| Formula | Space group | Functional | Mean Bader charge (Ca) [e] | Mean Bader charge (Ag) [e] | Mean Bader charge (Al) [e] |
|---|---|---|---|---|---|
| orthorhombic Ag5AlCa6 | Immm | DFT (r2SCAN) | 1.33 | -1.32 | -1.39 |